{"formula": "gas-phase reaction [AlCl2(NH2)]2 → 2 AlCl2(NH2)", "xc": "a collision-limit estimate on r²SCAN-D4//PBE0-D3(BJ)", "remark": "not checked against measurements", "log10 of an upper bound on the high-pressure rate constant in s⁻¹ at 200 °C": -10.4, "log10 of an upper bound on the high-pressure rate constant in s⁻¹ at 300 °C": -5.0, "log10 of an upper bound on the high-pressure rate constant in s⁻¹ at 400 °C": -1.1}
{"formula": "Ga–O bond cleavage in Ga(OH)2(H2O)-OGa(OH)2(H2O) (Ga2O3 cluster model) by HF2⁻ and NH4⁺ in aqueous solution", "case": "reactants plus 3 explicit H2O, preformed etchant complex conc. 1 M, incoming group attaches to the metal first", "xc": "B3LYP-D4/C-PCM", "remark": "this method missed its lab check; the metal has fewer neighbors than in many solids, so may react far more easily than its film; the metal may hold too few waters; ωB97M-V's barriers on metals are below measured ones; forms with a further bridge, which can be much lower, were left out", "free energy difference at 25 °C between the two points that fix the ωB97M-V barrier (upper minus lower) [kJ/mol]": 27.3}